Q: What does r²SCAN give for polar orthorhombic (Pca21) ZrO2 with Ti on 6.25% of the cation sites ((111) film at +2% biaxial strain, one quasi-random Zr30Ti2O64 cell, single domain, axis 1 the long one and 3 along the polarization as counted from fluorite) (remark: not checked against measurements)?
A: The effective piezoelectric coefficient d33,f of a clamped film along the film normal is -0.42 pm/V.

Task: estimate the GGA-PBEsol result for wurtzite GaN containing 16.7 at.% lanthanum relative to total cations ((0001) film at +1% biaxial strain, one quasi-random Ga40La8N48 cell, single domain) (remark: the same calculation in r2SCAN+rVV10 missed its lab check).
Answer: effective piezoelectric coefficient d33,f of a clamped film along the film normal 4.27 pm/V

Q: What does r²SCAN give for wurtzite AlN containing 33.3 at.% yttrium relative to total cations ((0001) film at -1% biaxial strain, one quasi-random Al32Y16N48 cell, single domain) (remark: the same calculation in r2SCAN+rVV10 missed its lab check)?
A: The effective piezoelectric coefficient d33,f of a clamped film along the film normal is 7.69 pm/V.

Task: estimate the r²SCAN result for wurtzite ZnO containing 25 at.% cadmium relative to total cations ((0001) film at +3% biaxial strain, one quasi-random Zn36Cd12O48 cell, single domain) (remark: the same calculation in r2SCAN+rVV10 missed its lab check).
Answer: effective piezoelectric coefficient d33,f of a clamped film along the film normal 15.03 pm/V

Task: estimate the r²SCAN result for polar orthorhombic (Pca21) Hf0.5Zr0.5O2 with Ge on 6.25% of the cation sites ((001) film at -3% biaxial strain, one quasi-random Hf15Zr15Ge2O64 cell, single domain, axis 1 the long one and 3 along the polarization as counted from fluorite) (remark: not checked against measurements; functionals disagree widely).
Answer: effective piezoelectric coefficient d33,f of a clamped film along the film normal -0.69 pm/V

Q: What does r²SCAN give for wurtzite GaN with Ca on 16.7% of the cation sites and Hf on 16.7% of the cation sites ((0001) film at +2% biaxial strain, one quasi-random Ga32Ca8Hf8N48 cell, single domain) (remark: the same calculation in r2SCAN+rVV10 missed its lab check)?
A: The effective piezoelectric coefficient d33,f of a clamped film along the film normal is 9.33 pm/V.

Task: estimate the GGA-PBEsol result for vacancy-compensated La-doped Pca2₁ ZrO2, La on 6.25% of cation sites and vacancies on 1.56% of O sites ((001) film at 0% biaxial strain, one quasi-random Zr30La2O63 cell, single domain, axis 1 the long one and 3 along the polarization as counted from fluorite) (remark: not checked against measurements).
Answer: effective piezoelectric coefficient d33,f of a clamped film along the film normal -4.69 pm/V

Q: What does GGA-PBEsol give for Ca-Hf co-doped wurtzite AlN with 8.33% Ca and 8.33% Hf on the cation sites ((0001) film at -2% biaxial strain, one quasi-random Al40Ca4Hf4N48 cell, single domain) (remark: the same calculation in r2SCAN+rVV10 missed its lab check)?
A: The effective piezoelectric coefficient d33,f of a clamped film along the film normal is 4.26 pm/V.

Task: estimate the r²SCAN result for polar orthorhombic (Pca21) HfO2 with Ce on 6.25% of the cation sites ((111) film at 0% biaxial strain, one quasi-random Hf30Ce2O64 cell, single domain, axis 1 the long one and 3 along the polarization as counted from fluorite) (remark: not checked against measurements).
Answer: effective piezoelectric coefficient d33,f of a clamped film along the film normal -2.54 pm/V

Task: estimate the GGA-PBEsol result for polar orthorhombic (Pca21) ZrO2 with Sr on 3.12% of the cation sites and compensating vacancies on 1.56% of the O sites ((111) film at -1% biaxial strain, one quasi-random Zr31SrO63 cell, single domain, axis 1 the long one and 3 along the polarization as counted from fluorite) (remark: not checked against measurements).
Answer: effective piezoelectric coefficient d33,f of a clamped film along the film normal -3.59 pm/V

Q: What does LDA give for polar orthorhombic (Pca21) Hf0.5Zr0.5O2 with Ca on 3.12% of the cation sites and compensating vacancies on 1.56% of the O sites ((001) film at -1% biaxial strain, one quasi-random Zr16Hf15CaO63 cell, single domain, axis 1 the long one and 3 along the polarization as counted from fluorite) (remark: not checked against measurements)?
A: The effective piezoelectric coefficient d33,f of a clamped film along the film normal is -3.05 pm/V.

Q: What does LDA give for vacancy-compensated Y-doped Pca2₁ Hf0.5Zr0.5O2, Y on 6.25% of cation sites and vacancies on 1.56% of O sites ((111) film at +2% biaxial strain, one quasi-random Hf15Zr15Y2O63 cell, single domain, axis 1 the long one and 3 along the polarization as counted from fluorite) (remark: not checked against measurements)?
A: The effective piezoelectric coefficient d33,f of a clamped film along the film normal is 1.13 pm/V.

Task: estimate the r²SCAN+rVV10 result for polar orthorhombic (Pca21) Hf0.5Zr0.5O2 with Ga on 12.5% of the cation sites and compensating vacancies on 3.12% of the O sites ((111) film at 0% biaxial strain, one quasi-random Hf14Zr14Ga4O62 cell, single domain, axis 1 the long one and 3 along the polarization as counted from fluorite) (remark: not checked against measurements).
Answer: effective piezoelectric coefficient d33,f of a clamped film along the film normal -2.97 pm/V

Task: estimate the r²SCAN result for wurtzite-type ZnO ((0001) film at +3% biaxial strain, single domain) (remark: not checked against measurements; may be wrong, to judge by measurements).
Answer: effective piezoelectric coefficient d33,f of a clamped film along the film normal 11.07 pm/V

Q: What does r²SCAN give for O-deficient orthorhombic Pca2_1 HfO2 with uncompensated vacancies on 1.56% of the O sites ((111) film at +2% biaxial strain, Hf32O63 cell, single domain, axis 1 the long one and 3 along the polarization as counted from fluorite) (remark: not checked against measurements)?
A: The effective piezoelectric coefficient d33,f of a clamped film along the film normal is -1.02 pm/V.

Q: What does r²SCAN give for wurtzite AlN with Lu on 8.33% of the cation sites ((0001) film at -2% biaxial strain, one quasi-random Al44Lu4N48 cell, single domain) (remark: the same calculation in r2SCAN+rVV10 missed its lab check)?
A: The effective piezoelectric coefficient d33,f of a clamped film along the film normal is 3.25 pm/V.